Computed values

[r2SCAN ΔSCF on r2SCAN+rVV10 geometries] hydroxylated monoclinic HfO2(-111), with 2.3 terminal OH and 2.3 bridging OH per nm², Cl atom (bonded to B, and to Hf of the surface; one of 2 alike) of intact adsorbed BCl3, coverage 0.76 per nm² (remark: not checked against measurements; a bond of the surface opens): Cl 2p3/2 core-level shift with respect to B-bound Cl in gaseous BCl3 = -2.74 eV, initial-state contribution to the chlorine 2p3/2 chemical shift from chlorine bonded to boron in BCl3 vapour = -1.16 eV, Cl 2p3/2 core-level shift minus its initial-state part, relative to Cl bonded to B in gas-phase BCl3 = -1.58 eV
[HSE06 on r2SCAN geometries] amorphous oxide of Ga and Zn in the atomic ratio 1:5, O atom (neighbours Ga at 1.82 Å (which has 3 O), Zn at 1.93 Å (4 O), Zn at 2.09 Å (4 O); 2.88 Å from the defect) at an O vacancy (charge +1; the missing O was bonded to 1 Ga and 3 Zn; nearest metals Ga at 1.7 Å, Zn at 1.9 Å, Zn at 2.2 Å, Zn at 2.7 Å and Zn at 3.3 Å) (remark: a learned potential made the glass; the structure isn't a minimum in HSE06; this form is never the stable one in HSE06): s contribution to the local spin moment in the PAW sphere = 0.004 electrons, α minus β p-electron population in the atom's PAW sphere = 0.075 electrons
[r²SCAN] TiN (space group Fm-3m), (311) surface, 15.3 Å slab, relaxed in the 1×1 cell, cut between atomic planes 0.64 Å apart, with N outermost on one side and Ti on the other, on the side cut with N outermost, for the Ti atom 0.54 Å below the outermost atom (remark: r2SCAN probably overstates the clean faces' magnetism): atomic displacement along the outward surface normal from the bulk-truncated position = -0.10 Å, lateral atomic relaxation from the bulk-truncated position = 0.08 Å, partial charge from Bader analysis = 1.95 e, d_min(Ti-N) = 1.909 Å, local magnetic moment = 0.00 Bohr magnetons
[ωB97M-V//ωB97X-D3(BJ)] WCl4(OH)⁻(g) → WCl4⁻(g) + OH(g) (remark: not checked against measurements): dissociation energy at 0 K = 4.43 eV
[r²SCAN] PdP3 (space group #204), r2SCAN structure: resistivity–mean free path product, constant-λ approximation = 24.6 ×10⁻¹⁶ Ω m²
[transition-state theory on optB88-vdW//r2SCAN+rVV10] a-Si3N4 slab terminated by NH2 (4.3 nm⁻²) and NH (4.3 nm⁻²), reaction Ge2H6 → Ge2H5* + H* (with the H going to the surface's N, opening one of the surface's Si-N bonds), 1.16 nm² cell, gas at 10 Pa (remark: r2SCAN+rVV10 missed its lab check on sticking probabilities; its edge-sharing tetrahedra may be unusually reactive; one patch of a glass that a learned potential made; the product can fall back, so it assumes a further step that takes 1 s; the slab has a lower form; with estimated vibrations): log10 of net reaction events per site per second at 150 °C, disregarding competing reactions = -10.1, log10 of net reaction events per site per second at 250 °C, disregarding competing reactions = -10.5, log10 of net reaction events per site per second at 350 °C, disregarding competing reactions = -10.8, log10 of net reaction events per site per second at 450 °C, disregarding competing reactions = -11.0
[r2SCAN + T-matrix and Boltzmann transport] ZnInGaO4 (space group #160), selenium incorporated on the oxygen sublattice, ordered model, (1 Ga + 3 Zn)-coordinated O site, neutral, 1e20 defects/cm³, averaged over directions (remark: this method missed its lab check; the real, disordered material conducts heat much less well): phonon thermal conductivity at 300 K with the defect's mass mismatch but unchanged force constants = 22.9 W/(m K), phonon thermal conductivity at 300 K with defect-induced force-constant changes but no mass difference = 21.2 W/(m K)
[GGA-PBEsol] CoSi2, close-packed B-type step (triangular microfacet) on the (111) surface, fluorite structure, unreconstructed, terrace ending in a whole Si-Co-Si layer, one layer high, from the vicinal (221) surface with terraces 10.8 Å wide, second lowest-energy edge termination in PBEsol at midway chemical potentials, whose least coordinated atom is Si with 4 neighbours, with 1 more Si atom per period than the crystal and its terraces would have: reduction in step energy per period due to relaxation = 47 meV, number of extra broken bonds per step period relative to the terraces (2.76 Å cutoff) = 3.33, period along the step edge = 3.76 Å, step height h = 3.07 Å